Sb4SeS2Te3 (Cm) by PET-OMat-S (machine-learned potential) (remark: doubtful: it includes the strain energy of another functional's geometry) -> formation energy referenced to the R3m phases of Sb4Se3Te3 and Sb4S3Te3 1.095 meV atom⁻¹